DFT results

* tetragonal TiH₂, (101) face, 10.1 Å slab: PET-OMAD-S (machine-learned potential) specific surface energy 1.37 J/m^2
* WC-type MoN, (112̄0) face, 5.7 Å slab: PET-OMAD-S (machine-learned potential) specific surface energy 2.01 J/m^2